First-principles data

compound & symmetry & case & theory & result \\
\hline
AgHg2GaS4 & I-42m & biaxially strained by -1% in the (001) plane & PBEsol & lowest optical-branch frequency at the BZ center (negative for an imaginary mode) 27.32 cm^-1 \\
LaRuIrB2 & I-4m2 & - & r2SCAN & ab-plane electron-phonon resistivity at 300 K 25.22 uOhm cm; ρ_ph(300 K) along c 31.37 uOhm cm; total EPC strength λ 0.234; electron mean free path at 300 K 13.01 nm \\